DFT results

Formula	System	Functional	Remark	Result
CHC* → CH* + C* on N-precovered Ru(0001) (3.9 N/nm²)	surface cell area 1.02 nm²	RPBE//rev-vdW-DF2	the layer rearranges into a higher form than its reference, and a lower one may exist; the search may have missed a lower arrangement of the layer	activation energy (Ea) relative to the adsorbed reactant state 1.22 eV; reverse activation barrier from the separately adsorbed products 0.90 eV; transition-state destabilisation relative to the clean surface, both energies referenced to the gas (positive = less stable) 0.97 eV
MoF₄(ad) → MoF₃(ad) + F(ad) on β-Mo₂N(001) (Mo/N-terminated)	-	rev-vdW-DF2	this method missed its lab check	activation energy (Ea) relative to the adsorbed reactant state 0.81 eV